orthorhombic Al2InY8 [Immm]
functional: r2SCAN meta-GGA
field gradient Vzz (In): -3.56 ×10²¹ V/m²
field gradient's asymmetry (In): 0.07
quadrupole coupling size (In): 66.4 MHz
highest NQR line (In): 11.1 MHz
field gradient Vzz (Al): 1.59 ×10²¹ V/m²
field gradient's asymmetry (Al): 0.88

monoclinic ZnBaSiO4 [Cm]
functional: r2SCAN meta-GGA
field gradient Vzz (Ba): 9.14 ×10²¹ V/m²
field gradient's asymmetry (Ba): 0.45
quadrupole coupling size (Ba): 52.2 MHz
highest NQR line (Ba): 27.0 MHz
field gradient Vzz (Zn): 1.56 ×10²¹ V/m²
field gradient's asymmetry (Zn): 0.95